- Sc2TaB6 (space group No. 191): r²SCAN 450 nm reflectance 48 %, 550 nm reflectance 47 %, 633 nm reflectance 46 %, 650 nm reflectance 45 %
- CaAuZnGa2 (space group No. 44): r²SCAN 450 nm reflectance 55 %, 550 nm reflectance 63 %, 633 nm reflectance 58 %, 650 nm reflectance 56 %
- SrMg5Si2 (space group Immm): r²SCAN 450 nm reflectance 56 %, 550 nm reflectance 58 %, 633 nm reflectance 54 %, 650 nm reflectance 53 %
- SrGaF6 (space group No. 225): r²SCAN 450 nm reflectance 2 %, 550 nm reflectance 2 %, 633 nm reflectance 1 %, 650 nm reflectance 1 %
- ScZrFe4 (space group No. 216): r²SCAN 450 nm reflectance 54 %, 550 nm reflectance 57 %, 633 nm reflectance 62 %, 650 nm reflectance 62 %
- Ta2Ru6C (space group No. 225): r²SCAN 450 nm reflectance 65 %, 550 nm reflectance 57 %, 633 nm reflectance 51 %, 650 nm reflectance 51 %
- VWPd6 (space group P-6m2): r²SCAN 450 nm reflectance 65 %, 550 nm reflectance 63 %, 633 nm reflectance 62 %, 650 nm reflectance 63 %
- La3Pt4Zn7 (space group C2/m): r²SCAN 450 nm reflectance 47 %, 550 nm reflectance 60 %, 633 nm reflectance 63 %, 650 nm reflectance 64 %
- SrCa2SnO (space group No. 123): r²SCAN 450 nm reflectance 35 %, 550 nm reflectance 33 %, 633 nm reflectance 34 %, 650 nm reflectance 34 %
- Ti6RhSe2 (space group No. 189): r²SCAN 450 nm reflectance 52 %, 550 nm reflectance 58 %, 633 nm reflectance 62 %, 650 nm reflectance 62 %
- HfTaMnRu (space group P4mm): r²SCAN 450 nm reflectance 57 %, 550 nm reflectance 54 %, 633 nm reflectance 54 %, 650 nm reflectance 54 %
- NiPd2S2 (space group No. 72): r²SCAN 450 nm reflectance 58 %, 550 nm reflectance 55 %, 633 nm reflectance 58 %, 650 nm reflectance 59 %
- ScRuB2 (space group Pnma): r²SCAN 450 nm reflectance 46 %, 550 nm reflectance 51 %, 633 nm reflectance 52 %, 650 nm reflectance 53 %
- MgCuGa (space group No. 189): r²SCAN 450 nm reflectance 74 %, 550 nm reflectance 68 %, 633 nm reflectance 62 %, 650 nm reflectance 63 %
- MgHfIrPd (space group No. 216): r²SCAN 450 nm reflectance 36 %, 550 nm reflectance 41 %, 633 nm reflectance 59 %, 650 nm reflectance 62 %
- BaCoGa3 (space group No. 221): r²SCAN 450 nm reflectance 56 %, 550 nm reflectance 50 %, 633 nm reflectance 50 %, 650 nm reflectance 49 %